First-principles data

compound	symmetry	case	theory	remark	isotropic hyperfine parameter A_iso of ¹⁴N [MHz]	axial part b of the ¹⁴N hyperfine interaction (A∥ = a_iso + 2b) [MHz]	C_Q(¹⁴N) [MHz]	net unpaired spin inside the atomic Voronoi polyhedron [electrons]
wurtzite GaN	P63mc	Al on Ga's site next to interstitial F, charge 0, spin 1/2, about Cs symmetry, nucleus: N with 4 Ga at 1.93 to 1.97 Å, 2.69 Å from the atom with the most spin	PBEsol on HSE06 geometries	this charge is never the stable one	15.0	5.10	0.20	0.098
AlN	-	vacant N site neighboring B substituting for Al, charge 0, spin 1/2, about Cs symmetry, nucleus: N with 1 B at 1.62 Å and 3 Al at 1.91 to 1.94 Å, 1.62 Å from the atom with the most spin, mean of 2 alike	DD-PBE0 on HSE06 geometries	-	9.12	1.69	1.42	0.035